At the GGA-PBEsol level, orthorhombic BeN2Si (at 2.5 GPa) shows a lowest zone-centre optic mode frequency (negative when imaginary) of 287.4 cm-1, a mean high-frequency relative permittivity of 4.594 and a long-wavelength refractive index n∞ averaged over polarisation directions of 2.143.

According to LDA, La2Sc4In3Ga3 (I4/mmm) (remark: doubtful: it includes the strain energy of another functional's geometry) has a ΔE_mix vs. P4/mmm LaSc2In3 and P4/mmm LaSc2Ga3 of 27.68 meV per atom.

At the PET-OMAD-S (machine-learned potential) level, Ga2N5Sc3 (No. 166) shows a mean atomic volume of 10.4 Å³/atom.

According to HSE, AuGe4Ni4PdRh2 (No. 107) (+0.8% biaxial strain in the (001) plane) has a calculated energy band gap of 0.00 eV.

According to MS0, B2InLa2N2Ni (No. 115) has a DOS within ~0.2 eV of EF of 0.322 states/eV per atom.

At the r²SCAN level, InAl3N4 (R3m) (+3.6% biaxial strain in the (0001) plane, other dimensions held) shows a calculated energy band gap of 1.73 eV.

According to PET-OMat-S (machine-learned potential), Ti3Mn2Fe (P4/mmm) (+3% biaxial strain in the (001) plane) (remark: without LO-TO splitting) has a maximum zone-center phonon frequency (no LO-TO splitting) of 311 cm-1.

According to HSE, AlGeW6 (No. 200) (remark: without LO-TO splitting) has a maximum zone-center phonon frequency (no LO-TO splitting) of 355 cm-1.

According to r²SCAN, BiHfNi (No. 216) (-3% biaxial strain in the (110) plane) has a DOS within ~0.2 eV of EF of 0.534 states/eV per atom, an average band velocity magnitude at EF of 5.038 10⁵ m/s, a strain energy of 19.07 meV per atom and a ⟨σ∥⟩ (tension positive) of -5.487 GPa.

At the HSE level, BrCsF6 (No. 166) shows a calculated lowest direct bandgap of 5.352 eV.

According to HSE, Al2SiTi (No. 63) (remark: without LO-TO splitting) has a maximum zone-center phonon frequency (no LO-TO splitting) of 436 cm-1.

At the r²SCAN level, Al3Ti2 (No. 43) shows a ΔHf of -0.43 eV/atom.

According to r²SCAN, HfO8Zr3 (No. 1) (remark: doubtful) has a directional harmonic mean hole mass ⟨1/mh*⟩⁻¹ of 2.676 m0.

At the GGA-PBEsol level, Br2CoF2K2 (No. 12) (+2% biaxial strain in the (001) plane, other dimensions held) shows a largest local spin magnetic moment μ_spin of 2.440 μB and a ⟨σ∥⟩ (tension positive) of 1.159 GPa.

At the r²SCAN level, AlN4ScY2 (No. 47) (remark: doubtful) shows an electron effective mass m* of 0.28 m0.

According to HSE, MgPt2Si2Sr (No. 164) has a stiffness matrix element C33 of 126.5 GPa, a stiffness matrix element C44 of 35.18 GPa, a Poisson's ratio (Voigt–Reuss–Hill average) of 0.300, a polycrystalline longitudinal elastic wave velocity vl of 4.438 km s⁻¹, a vt (polycrystal) of 2.371 km s⁻¹ and an elastic Debye temperature θD of 294.6 K.

According to r2SCAN+rVV10, HfPtS6Sn (No. 156) has a mass density of 5.899 g/cm^3, a mean NN distance of 2.499 Å, a unit-cell parameter a of 3.607 Å, a c lattice constant of 17.10 Å and a ⟨dNN⟩ (Sn site, 6-fold coordination) of 2.557 Å.

According to PET-OMat-S (machine-learned potential), ZnSm2Y (P4mm) (on the lattice of MgSm2Y) has a lowest zone-centre optic mode frequency (negative when imaginary) of 68.50 cm-1.

At the r²SCAN level, AsAuTe4 (No. 12) (at 3 GPa) shows a mean atomic volume of 25.9 Å³/atom.

According to LDA, AgAu2InNi (No. 156) (remark: doubtful: it includes the strain energy of another functional's geometry) has a ΔHf of 0.03 eV/atom.

At the MACE-MPA-0 (machine-learned potential) level, AlAsGaIn2P3 (No. 8) (remark: without LO-TO splitting) shows a maximum zone-center phonon frequency (no LO-TO splitting) of 382 cm-1.

According to GGA-PBEsol, Si9Sn (No. 82) (remark: without LO-TO splitting) has a maximum zone-center phonon frequency (no LO-TO splitting) of 497 cm-1.

At the PET-MAD-S 1.6 (machine-learned potential) level, S3SeZn4 (No. 215) shows a ΔE_mix vs. F-43m ZnS and F-43m ZnSe of 8.506 meV per atom.

According to GGA-PBEsol, As3CuHf2 (No. 115) (on the lattice of CuHf2Sb3) has a lowest zone-centre optic mode frequency (negative when imaginary) of 44.21 cm-1.